K2AgSb (space group Cmcm, No. 63) | DFT (PBE) | electron effective mass 0.42 m_e
ordered GeS0.5Se0.25Te0.25 (space group Pm, No. 6), (001) plane strained biaxially by +2% | DFT (PBE) | electron effective mass 0.25 m_e
TiSn3S3Se5 (space group P3m1, No. 156) | vdW-DF-cx (remark: doubtful: the gap is so narrow that the bands may be inverted) | electron effective mass 0.76 m_e
HfGeO4 (hafnium germanate) (space group Cmmm, No. 65), +2% biaxial strain parallel to (001), zero out-of-plane strain | DFT-LDA | electron effective mass 0.34 m_e
Pb2AlNbO6 (space group P4/mmm, No. 123) | DFT (PBE) (remark: doubtful) | electron effective mass 0.40 m_e
YScAlN3 (space group I4mm) | DFT (PBE) | electron effective mass 0.22 m_e
Pb2ZrTiO6 (space group Fm-3m) | DFT (r2SCAN) (remark: doubtful) | electron effective mass 0.78 m_e
ordered Ga0.5Al0.5P0.875As0.125 (space group P3m1, No. 156), uniaxial strain ε = -0.5% along [0001] | DFT (PBEsol) | electron effective mass 0.32 m_e
FeAsS (iron arsenide sulfide) (space group P2_1/c, No. 14) | DFT (r2SCAN) | electron effective mass 2.45 m_e
NaSr3BiO6 (space group R-3c, No. 167), uniaxial strain ε = +2.4% along [1-100] | DFT (PBE) | electron effective mass 0.44 m_e
ZnSn3O4 (space group P4mm, No. 99), 4.5 GPa | r²SCAN+rVV10 | electron effective mass 0.45 m_e
W2MoS6, nanosheet, uniaxial strain of +4.8% parallel to the shortest primitive vector | GFN1-xTB (tight binding) | electron effective mass 0.48 m_e
B3NP2 (space group Imm2, No. 44), (100) plane strained biaxially by +3% | DFT (PBEsol) (remark: doubtful) | electron effective mass 0.36 m_e
Rb2PtS2 (space group Immm), -3.6% uniaxial strain along [100] | DFT (PBEsol) | electron effective mass 0.66 m_e
KSr2AsCl2 (space group P-6m2) | PBE+D3(BJ) | electron effective mass 0.27 m_e
InGaO3 (space group R-3, No. 148), under +2.25% shear between [1-100] and [11-20] | DFT (r2SCAN) | electron effective mass 0.20 m_e
2H-tungsten(IV) selenide, (0001) plane strained biaxially by -0.5% | GFN1-xTB (tight binding) | electron effective mass 0.53 m_e
MgAl2ZrO6 (space group R32) | DFT (PBE) | electron effective mass 0.66 m_e
ordered GaAs0.75P0.25 (space group P-43m, No. 215), cell parameters taken from Al4As3P | DFT (PBE) | electron effective mass 0.03 m_e [experiment: GaAs0.75P0.25 (alloy, F-43m): electron mass = 0.15 m_e (5.7e+18 carriers per cm³, 300 K, n-type, reflectivity and Faraday rotation)]
InAl3O6 (space group R-3), R3 order with 12% unlike pairs | DFT (PBEsol) | electron effective mass 0.38 m_e
MgZnCl4 (space group C2/m), +3.6% biaxial strain in the (100) plane, other dimensions held | PBE+D3(BJ) | electron effective mass 0.47 m_e
Mg2GeSiO6 (space group R3) | DFT-LDA | electron effective mass 0.41 m_e
ordered ScAl0.5Ga0.5O3 (space group Cm, No. 8), (010) plane strained biaxially by -1.2% | DFT (PBE) | electron effective mass 0.54 m_e
YScO3 (yttrium orthoscandate) (space group P6_3/mmc, No. 194), uniaxial strain ε = +0.8% along [1-100] | GLLB-SC | electron effective mass 1.01 m_e
KBaI2Br (space group P4/mmm, No. 123) | AM05 | electron effective mass 0.44 m_e
K3TaO8 (space group I-42m) | DFT-LDA | electron effective mass 1.47 m_e
ordered Ba0.5Ca0.5TiO3 (space group Amm2, No. 38) | rSCAN | electron effective mass 0.72 m_e
ordered Mg0.25Cd0.5Zn0.25O (space group R3m, No. 160) | DFT (PBEsol) (remark: doubtful: the gap is so narrow that the bands may be inverted) | electron effective mass 0.08 m_e
ordered CsGeCl1.5Br1.5 (space group Cm, No. 8), (001) plane strained biaxially by +1.2% | DFT-LDA | electron effective mass 0.11 m_e
Ca3HfTi2O9 (space group P-3m1), on the lattice of Sr3HfTi2O9 | mBJ | electron effective mass 0.96 m_e
RbBiF4 (space group R-3m) | DFT (PBEsol) (remark: doubtful) | electron effective mass 1.28 m_e
cubic perovskite rubidium trifluorozincate (space group Pm-3m, No. 221) | WC+SOC | electron effective mass 0.42 m_e